Simulation summary

Formula; Symmetry; System; Functional; Remark; Result
interfacial Ge dangling bond (Si₂Ge back-bonds) at SiO2 on unstrained Si0.5Ge0.5(001); -; 1.4 Å into the Si0.5Ge0.5 from interface 1, total charge +1, reaction: Ge-H + H in a bond of the channel → bare Ge + H2; r2SCAN + harmonic transition-state theory; "one path at one site in one model; only H's modes are counted; no tunnelling; the same calculation in HSE06 missed its lab check"; "forward-rate isotope ratio, H over D, at T = 125 °C 2.5; forward-rate isotope ratio, H over D, at T = 400 °C 1.8; reverse H/D kinetic isotope effect at 125 °C 3.0; reverse H/D kinetic isotope effect at 400 °C 2.4"
Ir(111) with one fcc-bound O atom per four top-layer Ir atoms (2×2 periodicity); -; "N atom (in C10H28N5Ta; bonded to 2 C and Ta; N-C 1.45 to 1.46 Å, N-Ta 2.01 Å; one of 3 alike) of reacted Ta(NMe2)5 (split into C10H28N5Ta (on Ir and O) and 2 × H (on Ir)), surface concentration Γ = 0.98 nm⁻²"; r2SCAN ΔSCF on r2SCAN+rVV10 geometries; "not checked against measurements; other products may be lower"; "core-level N 1s binding-energy shift (relative to N bonded to 2 C and Ta in gaseous Ta(NMe2)5, a mean over 5 such atoms, after adding the adsorbate-free surface's work function) 0.58 eV; initial-state part of the N 1s shift (relative to N bonded to 2 C and Ta in gaseous Ta(NMe2)5, a mean over 5 such atoms, after adding the adsorbate-free surface's work function) 2.08 eV; final-state (screening) part of the N 1s shift (relative to N bonded to 2 C and Ta in gaseous Ta(NMe2)5, a mean over 5 such atoms, after adding the adsorbate-free surface's work function) -1.50 eV"
IGZO (InGaZnO4); P2/m, No. 10; nitrogen-for-oxygen substitution neighboring a nitrogen-for-oxygen substitution, Ga and Zn ordered in rows, charge +2, spin 1, on the O site with 2 Ga and 2 Zn at a mean 1.99 Å and the O site with 3 In and 1 Zn at a mean 2.12 Å, about C1 symmetry, nucleus: Ga with 4 O at 1.87 to 2.13 Å and 1 N at 2.00 Å, 2.81 Å from the atom with the most spin; r2SCAN on HSE06 geometries; the ground state is unsure; "nuclear quadrupole coupling constant (NQCC) of gallium-69 -15.6 MHz; spin density integrated over the atom's Voronoi cell 0.059 electrons"
Si2N2O; Cmc21; vanadium (V, which isn't a vacancy) on Si's site, net spin 1 μB at charge 0 and 2 μB at charge -1; HISS; this method missed its lab check; "(0/-1) level relative to the valence band maximum 3.43 eV; (0/-1) level's depth below the conduction band minimum 4.00 eV"
HCO adsorbed on Ru(0001) already carrying 11.8 O adatoms per square nanometre; -; cell cross-section 1.02 nm^2; rev-vdW-DF2; "this method missed its lab check on clean surfaces; an adsorbed state may be short-lived"; change in adsorbate binding energy from the clean surface (positive = weakened, negative = strengthened) 0.78 eV
HfO2; Pca21; Sr on Hf's site next to interstitial H, charge 0, spin 1/2, about C1 symmetry, nucleus: Hf with 7 O at 2.01 to 2.26 Å, 2.08 Å from the atom with the most spin; PBEsol on HSE06 geometries; "this charge is never the stable one; the electron may be partly the host's own"; spin density integrated over the atom's Voronoi cell -0.009 electrons
Pca2₁ HfO2 with 12.5% Cr on cation sites, compensated by vacancies on 3.12% of O sites; -; stress-free, single Hf28Cr4O62 special quasirandom structure, collective polarization reversal through the Pbcm intermediate with oxygen crossing the cation planes; DFT-LDA; "not checked against measurements; includes an atom's hop to another site"; "activation barrier for ferroelectric switching 165.4 meV per formula unit; energy of the polarization-reversed state with respect to the starting state, for a fixed dopant arrangement 22.2 meV per formula unit; half the switched polarization along c 75.1 μC/cm²"
zinc-blende GaP; F-43m; Nb on Ga's site, in its lowest form at each charge; HSE06 hybrid DFT; "the spin is unsure; not checked against measurements"; "lowest principal value of the force dipole tensor at defect charge q = -1, Fermi level at the top of the valence band (positive when it dilates the crystal) 2.7 eV; median eigenvalue of P_ij for q = -1 and E_F = E_v (positive = lattice expansion) 2.7 eV; maximum eigenvalue of the elastic dipole tensor P_ij for q = -1 and E_F = E_VBM (positive = expansive) 4.9 eV"